Simulation summary

## K4Na3AgO4 (space group I-42m)
MACE-MPA-0 (machine-learned potential) results
Voigt–Reuss–Hill shear modulus: 11.17 GPa
Hill Young's modulus EH: 30.35 GPa
highest phonon frequency at q = 0 for the cell used in the calculation: 297.0 cm-1
alloy formation enthalpy from the P4/nmm parent compounds KNaO and KAgO: -6.694 meV/atom
ν_VRH: 0.359
speed of sound (longitudinal, polycrystalline): 4.020 km/s